DFT results

Compound, Space group, Method, Formation enthalpy [eV per atom]
RaZn2P2, I4/mmm, r²SCAN, -0.8